Computed values

r2SCAN gives the Yb-Pt-Tl-Pb compound Yb3Pt3TlPb2 (Amm2, no. 38) an E_form of -0.85 eV atom⁻¹. r²SCAN+rVV10 gives PaCl4 (I41/amd) an E_form of -2.29 eV atom⁻¹. As measured, PaCl4 (I41/amd) has a formation enthalpy of -1043.1 kJ/mol (298 K). r2SCAN predicts that SrTaAsO6 (P312, no. 149) has an E_form of -2.54 eV atom⁻¹. r²SCAN+rVV10 gives barium hexafluoroarsenate (P1, no. 1) an E_form of -2.77 eV atom⁻¹. r2SCAN predicts that strontium bismuth oxide (Sr6Bi2O11) (P1, no. 1) has an E_form of -2.38 eV atom⁻¹. r2SCAN gives Y2Te4O11 (C2/c, no. 15) an E_form of -2.00 eV atom⁻¹. r2SCAN gives NaLaTiO4 (P4/nmm) an E_form of -3.24 eV atom⁻¹. r2SCAN predicts that tantalum pentoxide (Cmcm, no. 63) has an E_form of -3.01 eV atom⁻¹. In the lab, Ta2O5 (β) shows a formation enthalpy of -489 kcal/mol, or -3.029 eV/atom (powder, 298.15 K, combustion bomb calorimetry). r²SCAN+U predicts that Co3Cr4(PO4)6 (P-1, no. 2) has an E_form of -2.33 eV atom⁻¹. r2SCAN gives anti-CdI2-type dititanium oxide an E_form of -1.98 eV atom⁻¹. r²SCAN+U+rVV10 predicts that manganese(II) bromide (P-3m1, no. 164) has an E_form of -1.26 eV atom⁻¹. In experiments on it, the formation enthalpy is -1.333 eV/atom (C6, 298.15 K). r2SCAN gives sodium plutonium oxide (Na5PuO6) (C2/m, no. 12) an E_form of -2.17 eV atom⁻¹. r2SCAN gives cesium tin fluoride (Cs3SnF7) (P4/mbm, no. 127) an E_form of -2.98 eV atom⁻¹. r²SCAN+U gives Sr2CoSi2O7 (P-421m, no. 113) an E_form of -3.02 eV atom⁻¹. r2SCAN gives Ba3CaTa2O9 (P-3m1) an E_form of -3.35 eV atom⁻¹. r²SCAN+rVV10 predicts that potassium manganese telluride (K2MnTe2) (Ibam, no. 72) has an E_form of -1.07 eV atom⁻¹.